Calculated properties

Crystal; Symmetry; System; Theory; Result
monoclinic UCr2K2S6; C2/m; -; r²SCAN; "DOS effective mass md* of the conduction band 1.5 m_0; Nc at room temperature 4.4e+19 cm⁻³; spacing of the two lowest conduction bands in the spin channel of the CBM 0.43 eV; absolute energy difference between the majority- and minority-spin conduction band edges 0.93 eV; effective mass of holes 5.5 m_0; DOS effective mass m*_DOS (holes) 6.8 m_0"
Ba2AgIn3; Cm; -; r²SCAN; atomic volume 31.7 Å3/atom
rhombohedral SiAsCl; R3m; -; r2SCAN+rVV10 shifted to the HSE06 gap; "refractive index for 589 nm light polarised normal to the c axis 2.75; n (E ∥ c, λ = 589 nm) 2.29"
triclinic C20H36N6NiS2; P-1; -; r2SCAN+rVV10; "magnitude of the S quadrupole coupling constant 35.1 MHz; highest-frequency S NQR line 17.5 MHz"
orthorhombic Sn6CoYb3; Cmcm; -; r²SCAN; "average Bader charge of Yb 1.33 e; average Bader charge of Co -0.63 e; average Bader charge of Sn -0.56 e"
tetragonal Bi9Ti8; P4/nmm; -; r²SCAN; "average Bader volume of Ti 13.2 Å3; average Bader volume of Bi 32.0 Å3"
Ba2SrSn2Sb4; C2/m; -; r2SCAN+rVV10; "average Bader charge of Ba 1.31 e; average Bader charge of Sr 1.39 e; average Bader charge of Sn 0.10 e; average Bader charge of Sb -1.05 e"
trigonal Ni2LaCaAs2; P-3m1; -; r²SCAN; "average Bader charge of Ca 1.42 e; average Bader charge of La 1.56 e; average Bader charge of Ni -0.35 e; average Bader charge of As -1.14 e"
trigonal RhLa2Ge6; P-3m1; -; r²SCAN; "unscreened Drude plasma energy 4.37 eV; minimum unscreened plasma energy over polarizations 3.69 eV; lowest bulk plasmon energy 15.25 eV; plasmonic figure of merit −ε′/ε″ at 633 nm 0.01; solar absorptance of an opaque sample 37 %; visible transmittance T_vis at a film thickness of 10 nm 15 %"
rhombohedral PaCd2TlO6; R3; -; r²SCAN; "first-neighbor distance r(Pa–O) 2.17 Å; first-neighbor distance r(Cd–O) 2.23 Å; first-neighbor distance r(Tl–O) 2.23 Å"
rhombohedral IrCo3Ti4; R-3m; -; r²SCAN; "elastic modulus c11 306 GPa; elastic modulus c12 122 GPa; elastic modulus c13 118 GPa; elastic modulus c33 302 GPa; elastic modulus c44 88.2 GPa; elastic modulus c14 -4.1 GPa"
Sr(HSeO3)2; P-1; -; r2SCAN+rVV10; "elastic modulus c45 0.5 GPa; elastic modulus c46 2.0 GPa; elastic modulus c56 -1.1 GPa"
tetragonal Sn6Ni4Sr; I-42m; -; r²SCAN; "bare plasma frequency ωpl 3.75 eV; √⟨v_F²⟩ 4.51 ×10⁵ m/s; ρ0λ product 17.0 ×10⁻¹⁶ Ω m²; smallest intraband plasma frequency 3.46 eV; largest principal plasma frequency 3.88 eV; ρλ along the most favorable axis 16.0 ×10⁻¹⁶ Ω m²"
cubic Co4WTi; F-43m; -; r²SCAN; "W-projected spin moment magnitude from a calculation with spin-orbit coupling 0.47 μ_B; Co-projected spin moment magnitude from a calculation with spin-orbit coupling 1.64 μ_B; total spin moment (SOC included) 6.71 μB per formula unit"
orthorhombic NaB15; I212121; -; HSE06; "theoretical Eg^dir 2.74 eV; theoretical band gap including spin-orbit coupling 2.12 eV"
hexagonal Sn3Pt2PdY3; P-62m; -; r²SCAN; "Vzz(Sn) 9.46 ×10²¹ V/m²; tin electric field gradient (EFG) asymmetry parameter 0.08"
trigonal CrBaSbO6; P312; -; r2SCAN+U; K0 96 GPa
Fe3Cm(BO3)4; R32; -; r2SCAN+U; formation enthalpy -2.46 eV per atom
triclinic MnLiCl4; P-1; -; r2SCAN+U+rVV10; "hole effective mass at 28° from [101] 1.6 m_0; hole effective mass mh* at 19° from the b* axis 6.7 m_0; hole effective mass at 17° from [10−1] 14 m_0"
rhombohedral ZnTl3Rb3F8; R-3m; -; r²SCAN; "average Bader charge of Rb 0.89 e; average Bader charge of Tl 0.83 e; average Bader charge of Zn 1.49 e; average Bader charge of F -0.83 e"
orthorhombic PdNiAgO4; Imma; -; r2SCAN+U; "average Bader charge of Ag 0.83 e; average Bader charge of Ni 1.40 e; average Bader charge of Pd 1.45 e; average Bader charge of O -0.92 e"
orthorhombic AgRbSe4; P212121; -; r2SCAN+rVV10; "distance between nearest selenium atoms 2.36 Å; first-neighbor distance r(Ag–Se) 2.60 Å; first-neighbor distance r(Rb–Se) 3.46 Å"
monoclinic Ga3IrSc3; C2/m; -; r²SCAN; "gallium 4p occupation number per atom 2.5; occupied Ga 4p band center relative to the Fermi level -2.46 eV"
monoclinic Ni5Te2O12; C2; -; r2SCAN+U; "DOS effective mass md* of the conduction band 13 m_0; Nc at room temperature 1.2e+21 cm⁻³; spacing of the two lowest conduction bands in the spin channel of the CBM 0.03 eV; effective mass of holes 7.8 m_0; DOS effective mass m*_DOS (holes) 8.3 m_0; effective density of states in the valence band at room temperature 6e+20 cm⁻³"
Ta3NbRu2; Cmmm; 99Ru Mössbauer spectrum; r²SCAN; "isomer shift at Ru nuclei with respect to a metallic Ru absorber -0.01 mm/s; Ru Mössbauer quadrupole coupling constant e²qQ 0.46 mm/s; Vzz(Ru) 5.99 ×10²¹ V/m²; ruthenium electric field gradient (EFG) asymmetry parameter 0.05"
monoclinic TiAu2Te3; C2/m; -; HSE06; theoretical Eg 0.41 eV
tetragonal Zn5Cu4Ti; P4/mmm; -; r²SCAN; atomic volume 13.0 Å3/atom
monoclinic Be2NaCsF6; C2/c; -; r2SCAN shifted to the HSE06 gap; "refractive index in the long-wavelength limit 1.40; ε∞ 1.96; n(589 nm) 1.40; long-wavelength refractive-index anisotropy 0.004; 589 nm birefringence 0.004; Abbe number 110"
orthorhombic Al8Ir2Mn; Immm; -; r²SCAN; net magnetic moment μ 0.00 μB/atom
orthorhombic TiGaCs2Cl6; Immm; -; r2SCAN+U+rVV10 shifted to the HSE06 gap; "direct optical absorption onset E_onset at 10 μm⁻¹ 4.03 eV; direct absorption coefficient at 589 nm 0.00 per μm; theoretical maximum power conversion efficiency of a 0.5 μm thick solar cell from direct absorption 3.5 %"
monoclinic Cr3Mn2Co3O16; Cm; -; r2SCAN+U; "cobalt 3d occupation number per atom 6.9; DOS-weighted average of E − E_VBM over occupied Co 3d states -4.21 eV; manganese 3d occupation number per atom 4.8; DOS-weighted average of E − E_VBM over occupied Mn 3d states -4.66 eV; chromium 3d occupation number per atom 3.9; DOS-weighted average of E − E_VBM over occupied Cr 3d states -3.33 eV"
orthorhombic Ru5MoZr6; Cmmm; -; r²SCAN; "small-sphere absorption in water over the 400–700 nm range 9.2 μm²/μm³; small-sphere absorption in water over the 700–1350 nm range 4.8 μm²/μm³"